Calculated properties

We ran r2SCAN on rhombohedral InGaAl3Sb5 (indium gallium aluminum antimonide) (R3m) (+1.5% biaxial strain parallel to (0001)) and found that its energy relative to the unstrained cell is 4.824 meV/atom and its mean in-plane stress, positive in tension is 1.654 GPa.